{"compound": "tetragonal YGe₂TaO₈", "space_group": "I4̄m2, tetragonal", "method": "r²SCAN", "directionally averaged hole effective mass (harmonic mean) [m₀]": 2.681}
{"compound": "monoclinic CsKLi₂O₂", "space_group": "Cm, monoclinic", "method": "N12", "remark": "doubtful", "directionally averaged hole effective mass (harmonic mean) [m₀]": 3.423}
{"compound": "rhombohedral K₂PbGeBr₆", "space_group": "R3, rhombohedral", "method": "PBEsol+D3", "directionally averaged hole effective mass (harmonic mean) [m₀]": 0.341}
{"compound": "BAl4As4Sb", "space_group": "Imm2", "method": "GGA-PBEsol", "remark": "doubtful: the gap is so narrow that the bands may be inverted", "directionally averaged hole effective mass (harmonic mean) [m₀]": 0.352}
{"compound": "Sr2CdPbS4", "space_group": "P2/m", "method": "DFT-LDA", "directionally averaged hole effective mass (harmonic mean) [m₀]": 0.475}
{"compound": "monoclinic Y₂ZnSnN₄", "space_group": "Pm, monoclinic", "method": "TASK", "remark": "doubtful", "directionally averaged hole effective mass (harmonic mean) [m₀]": 0.377}
{"compound": "rhombohedral RbYIn₂Cl₆", "space_group": "R3, rhombohedral", "method": "GGA-PBEsol", "directionally averaged hole effective mass (harmonic mean) [m₀]": 1.775, "Hill shear modulus [GPa]": 2.88, "polycrystalline Young's modulus (Hill) [GPa]": 8.09, "stiffness matrix element C11 [GPa]": 24.08, "stiffness matrix element C12 [GPa]": 20.25}
{"compound": "LaMoN3", "space_group": "Pmc21", "method": "DFT-LDA", "directionally averaged hole effective mass (harmonic mean) [m₀]": 0.875}
{"compound": "LuBi3O4Br4", "space_group": "I4mm", "method": "GGA-PBEsol", "directionally averaged hole effective mass (harmonic mean) [m₀]": 1.119}
{"compound": "cubic Na₂SrCdCl₆", "space_group": "Fm3̄m, cubic", "method": "r²SCAN", "remark": "doubtful", "directionally averaged hole effective mass (harmonic mean) [m₀]": 1.945}
{"compound": "orthorhombic MgScNO", "space_group": "Pmma, orthorhombic", "method": "vdW-DF3-opt2", "directionally averaged hole effective mass (harmonic mean) [m₀]": 0.566}
{"compound": "rhombohedral KNaNb₂O₆ (KNN)", "space_group": "R3m, rhombohedral", "method": "r²SCAN", "remark": "doubtful", "directionally averaged hole effective mass (harmonic mean) [m₀]": 1.617}
{"compound": "Au2Al2SeS3", "space_group": "P1", "method": "GGA-PBEsol", "directionally averaged hole effective mass (harmonic mean) [m₀]": 0.393, "Hill shear modulus [GPa]": 34.49, "polycrystalline Young's modulus (Hill) [GPa]": 90.24, "maximum zone-centre phonon frequency ω_max of the modelled cell [1/cm]": 437.6, "enthalpy of mixing ΔH_mix from the C2/c end members AuAlS₂ and AuAlSe₂ [meV atom⁻¹]": 7.267, "ν_VRH": 0.308}
{"compound": "triclinic ScZn₂SbS₃O₃", "space_group": "P1, triclinic", "method": "r²SCAN+rVV10", "directionally averaged hole effective mass (harmonic mean) [m₀]": 1.365}
{"compound": "hexagonal YFI₂", "space_group": "P6₃/mmc, hexagonal", "method": "rVV10", "directionally averaged hole effective mass (harmonic mean) [m₀]": 0.639, "Hill shear modulus [GPa]": 14.84, "polycrystalline Young's modulus (Hill) [GPa]": 38.46, "stiffness matrix element C11 [GPa]": 82.54, "stiffness matrix element C12 [GPa]": 36.62}
{"compound": "Rb2KAt3", "space_group": "P-3m1", "method": "r²SCAN", "directionally averaged hole effective mass (harmonic mean) [m₀]": 0.983}
{"compound": "Cs2CaI4", "space_group": "I4/mmm", "method": "r²SCAN", "directionally averaged hole effective mass (harmonic mean) [m₀]": 1.824}
{"compound": "tetragonal BeAg₂Br₄", "space_group": "I4̄2m, tetragonal", "method": "r²SCAN", "directionally averaged hole effective mass (harmonic mean) [m₀]": 0.991}
{"compound": "monoclinic GaAl₂As₂Sb", "space_group": "Cm, monoclinic", "method": "r²SCAN", "directionally averaged hole effective mass (harmonic mean) [m₀]": 0.200}
{"compound": "orthorhombic BiCuHfS₄", "space_group": "Imma, orthorhombic", "method": "r²SCAN", "directionally averaged hole effective mass (harmonic mean) [m₀]": 0.626}
{"compound": "tetragonal BeCd₃Se₄", "space_group": "I4̄2m, tetragonal", "method": "N12", "directionally averaged hole effective mass (harmonic mean) [m₀]": 0.249, "Hill shear modulus [GPa]": 22.98, "polycrystalline Young's modulus (Hill) [GPa]": 60.58, "stiffness matrix element C11 [GPa]": 75.82, "stiffness matrix element C12 [GPa]": 45.67}
{"compound": "monoclinic Rb₂LuSbTe₄", "space_group": "P2/m, monoclinic", "method": "optB88-vdW", "remark": "doubtful", "directionally averaged hole effective mass (harmonic mean) [m₀]": 0.587}
{"compound": "KBr2Cl", "space_group": "R-3m", "method": "GGA-PBEsol", "remark": "doubtful", "directionally averaged hole effective mass (harmonic mean) [m₀]": 1.940}
{"compound": "orthorhombic InAl₃P₂Sb₂", "space_group": "Cmm2, orthorhombic", "method": "AM05", "directionally averaged hole effective mass (harmonic mean) [m₀]": 0.323}